{"formula": "rubidium mercury tin selenide (Rb2HgSnSe4)", "sg": "I-42m", "case": "in the unit cell of K2HgSnSe4", "xc": "SevenNet-l3i5 (machine-learned potential)", "shear modulus (Hill average) [GPa]": 8.65, "Young's modulus (Hill average) [GPa]": 22.95, "elastic constant C11 [GPa]": 33.76, "elastic constant C12 [GPa]": 15.94, "elastic constant C13 [GPa]": 11.96, "elastic constant C33 [GPa]": 54.73}
{"formula": "indium gallium arsenide (In5Ga3As8)", "sg": "Pmm2", "case": "ordered Pmm2 structure with 38% unlike-atom pairs", "xc": "SevenNet-l3i5 (machine-learned potential)", "shear modulus (Hill average) [GPa]": 23.96, "Young's modulus (Hill average) [GPa]": 62.23, "Poisson's ratio (Hill average)": 0.298, "Vickers hardness (empirical estimate) [GPa]": 3.619, "longitudinal speed of sound in a polycrystal [km/s]": 3.990, "transverse speed of sound in a polycrystal [km/s]": 2.139}